{"compound": "stepped Si(001)-2x1:H surface, SB steps, no rebonding at the edge", "system": "reaction Si3H8(g) + H* → SiH3* + Si2H6(g) (exchange with a surface group; the molecule's Si atom gives one of its own H atoms to the leaving group, and takes the surface's) at a surface Si atom at a step's edge, 4.73 nm² cell", "method": "HSE06-D3(BJ)//r²SCAN+rVV10", "remark": "not checked against measurements", "activation barrier (from the adsorbed state) [eV]": 1.64, "transition-state energy (relative to the separated reactants) [eV]": 1.10, "reverse barrier (from the adsorbed products) [eV]": 1.68, "overall barrier (largest rise from any state to a later one, desorption included) [eV]": 1.69}
{"compound": "hydroxylated (101) face of α-cristobalite (SiO₂) bearing 4.9 Q³ silanols per nm²", "system": "etch step (*O)2(*S)SiF + H2O(g) → (*O)2SiF(OH) + *SH (H2O breaking the Si-S back bond; S in place of one of the site's O neighbours), 1.63 nm² cell", "method": "HSE06-D3(BJ)//r²SCAN+rVV10", "remark": "r2SCAN+rVV10 missed its lab check on barriers", "activation barrier (from the adsorbed state) [eV]": 1.75, "transition-state energy (relative to the separated reactants) [eV]": 1.15, "reverse barrier [eV]": 0.75}